Simulation summary

| compound | case | method | remark | thermochemical threshold E_th(0 K) [eV] |
|---|---|---|---|---|
| SH⁻ + Sc(SH) fragmentation channel in DEA to gaseous Sc(SH)2 | - | CCSD(T)//ωB97X-D3(BJ) | not checked against measurements; a ground state's spin is unsure | 1.59 |
| gas-phase dissociative ionization e⁻ + CuCl(C2Me2) → Cu(C2Me2)⁺ + Cl + 2 e⁻ | C2Me2: 2-butyne | B2GP-PLYP-D3(BJ)//ωB97X-D3(BJ) | not checked against measurements | 10.76 |